Simulation summary

Task: estimate the DFT-r2SCAN result for the Li–B complex (Li_Be–B_Be) in alpha-BeO (q = 0, point group Cs).
Answer: bond length B-O (the shortest at the defect) 1.455 Å, mean distance from Li to 4 O neighbours (for the defect's Li) 1.811 Å and net spin moment 0 μB

Task: estimate the RPBE at r2SCAN's lattice result for the vacancy–B complex (Va_N–B_Si) in sinoite (Si2N2O) (charge state 0, C1 symmetry).
Answer: bond length B-O (at the defect) 1.393 Å